DFT results

According to r²SCAN on HSE06 geometries, the (Al_B–Be_B) defect complex in h-BN (at the measured lattice, charge 0, spin 1/2, about C1 symmetry, nucleus: B with 3 N at 1.41 to 1.44 Å, 1.41 Å from the atom with the most spin) has a nuclear quadrupole coupling constant of ¹¹B of 3.88 MHz and a net spin within the atom's Voronoi cell of -0.006 electrons.